{"formula": "Sc2BiNiO6", "sg": "R3", "xc": "MACE-MPA-0 (machine-learned potential)", "C44 [GPa]": 67.03, "isotropic Poisson ratio (VRH)": 0.321, "longitudinal sound velocity v_l (polycrystalline) [km s⁻¹]": 6.252, "transverse elastic wave velocity in the polycrystal [km s⁻¹]": 3.212, "Debye temperature from elastic constants [K]": 461.4}
{"formula": "Pb3SeSnTe3", "sg": "P4/mmm", "xc": "DFT-PBEsol", "C44 [GPa]": 14.93, "isotropic Poisson ratio (VRH)": 0.255, "longitudinal sound velocity v_l (polycrystalline) [km s⁻¹]": 3.280, "transverse elastic wave velocity in the polycrystal [km s⁻¹]": 1.882, "Debye temperature from elastic constants [K]": 197.3}
{"formula": "Ni2ZnGe", "sg": "Fm-3m", "xc": "DFT-r2SCAN", "C44 [GPa]": 84.83, "isotropic Poisson ratio (VRH)": 0.392}
{"formula": "Ti3Nb2Al11", "sg": "P4mm", "xc": "PET-MAD-S 1.6 (machine-learned potential)", "C44 [GPa]": 86.06, "isotropic Poisson ratio (VRH)": 0.239, "longitudinal sound velocity v_l (polycrystalline) [km s⁻¹]": 6.976, "transverse elastic wave velocity in the polycrystal [km s⁻¹]": 4.083, "Debye temperature from elastic constants [K]": 536.6}
{"formula": "AsGa6P5", "sg": "R3", "xc": "SevenNet-0 (machine-learned potential)", "C44 [GPa]": 27.69}
{"formula": "Co3Fe4", "sg": "R3", "xc": "MEAM (force field)", "C44 [GPa]": 55.15, "isotropic Poisson ratio (VRH)": 0.365, "longitudinal sound velocity v_l (polycrystalline) [km s⁻¹]": 5.927, "transverse elastic wave velocity in the polycrystal [km s⁻¹]": 2.732, "Debye temperature from elastic constants [K]": 405.6}
{"formula": "SeSiZr", "sg": "P4/nmm", "xc": "MACE-MPA-0+D3(BJ) (machine-learned potential)", "C44 [GPa]": 100.4, "isotropic Poisson ratio (VRH)": 0.194, "longitudinal sound velocity v_l (polycrystalline) [km s⁻¹]": 6.529, "transverse elastic wave velocity in the polycrystal [km s⁻¹]": 4.022, "Debye temperature from elastic constants [K]": 505.8}
{"formula": "CoGeLa2O6", "sg": "P4/mmm", "xc": "MACE-MPA-0 (machine-learned potential)", "C44 [GPa]": 52.20}
{"formula": "CLi6Se", "sg": "P-6m2", "xc": "PET-OMat-S (machine-learned potential)", "C44 [GPa]": 13.81, "isotropic Poisson ratio (VRH)": 0.285, "longitudinal sound velocity v_l (polycrystalline) [km s⁻¹]": 5.385, "transverse elastic wave velocity in the polycrystal [km s⁻¹]": 2.952, "Debye temperature from elastic constants [K]": 412.8}
{"formula": "CdMgO4Zn2", "sg": "R3m", "xc": "MACE-MPA-0+D3(BJ) (machine-learned potential)", "C44 [GPa]": 23.66, "isotropic Poisson ratio (VRH)": 0.376, "longitudinal sound velocity v_l (polycrystalline) [km s⁻¹]": 5.503, "transverse elastic wave velocity in the polycrystal [km s⁻¹]": 2.453, "Debye temperature from elastic constants [K]": 349.6}
{"formula": "Ba2Te4Ti", "sg": "I4/mmm", "xc": "MACE-MPA-0 (machine-learned potential)", "C44 [GPa]": 13.17, "isotropic Poisson ratio (VRH)": 0.313, "longitudinal sound velocity v_l (polycrystalline) [km s⁻¹]": 3.244, "transverse elastic wave velocity in the polycrystal [km s⁻¹]": 1.694, "Debye temperature from elastic constants [K]": 169.9}
{"formula": "Hg6S2Se3Te", "sg": "P3m1", "xc": "DFT (LDA)", "C44 [GPa]": 12.27, "isotropic Poisson ratio (VRH)": 0.383, "longitudinal sound velocity v_l (polycrystalline) [km s⁻¹]": 3.057, "transverse elastic wave velocity in the polycrystal [km s⁻¹]": 1.330, "Debye temperature from elastic constants [K]": 148.0}